Calculated properties

Sc₂Al₃GaN₆ (Cm)
functional: r2SCAN
remark: doubtful: it includes the strain energy of another functional's geometry
excess enthalpy over a mechanical mixture of C2/m Sc₅GaN₆ and C2/m Al₅GaN₆: 102.2 meV/atom